crystal & space group & system & method & calculated bandgap [eV] \\
\hline
AgAlTi$_2$ & P4/mmm & - & HSE12 & 0.00 \\
BaAl2Se4 & Cccm & - & HSE06 hybrid DFT & 4.04 \\
CrTaC & P3m1 & - & HSE12 & 0.00 \\
ordered TiGe$_{0.5}$Si$_{1.5}$ & P4/nmm & - & PBEsol+DMFT & 0.00 \\
MgC$_2$ & P4$_2$/mnm & +0.8% biaxial strain in the (110) plane & HSE06 hybrid DFT & 3.84 \\
SnHgYb & P6$_3$mc & +2% biaxial strain in the (0001) plane & HSE06 hybrid DFT & 0.00 \\
BaMg2O3 & Immm & +0.8% biaxial strain in the (100) plane & rSCAN & 3.72 \\
InPd$_3$Sr$_2$ & R$\bar{3}$m & on the lattice of Ca2Pd3In & HSE06 hybrid DFT & 0.00 \\